According to r2SCAN+rVV10, initially bare Si(111), with adatoms and rest atoms (2×2), after adsorbing 1.3 I per nm² (1.53 nm² cell) (remark: a rebuilt layer, which a real surface needn't reach; from a provisional projection) has a mean I-Si ICOHP for added iodine bonded to 1 Si of -5.11 eV and a ⟨ICOBI⟩(I–Si), added I, CN_Si = 1 of 0.92.